Compound & Space group & Method & Average distance from the Tl site to its 6 nearest neighbors [Å] \\
\hline
Cd3 Li1 O4 Tl1 & Cm, monoclinic & HSE06 hybrid DFT & 2.901 \\